Computed values

CuPt-type InGaP2
functional: PBEsol on HSE06 bands+SOC
one-third of the trace of the electron mobility tensor at 300 K: 2187 cm²/(V s)
μe,ab (300 K): 2395 cm²/(V s)
electron mobility (∥ c, 300 K): 1771 cm²/(V s)
orientation-averaged mobility of holes at 300 K: 219.8 cm²/(V s)
basal-plane hole mobility at 300 K: 283.4 cm²/(V s)
out-of-plane (c-axis) hole mobility at 300 K: 92.65 cm²/(V s)
measured: Ga0.5In0.5P (alloy, F-43m): electron mobility 3000 cm²/(V s) (2e+15 carriers per cm³, 300 K, n-type, undoped), electron mobility 3000 cm²/(V s) (2e+15 carriers per cm³, 300 K, undoped, n-type), hole mobility 40 cm²/(V s) (1e+18 carriers per cm³, 300 K, p-type, Zn-doped)

YAlN2 (space group P3m1), +2% biaxial strain in the (0001) plane, other dimensions held
functional: PET-OMat-S (machine-learned potential)
strain energy per atom: 9.916 meV atom⁻¹
average in-plane normal stress (+ tensile, − compressive): 5.225 GPa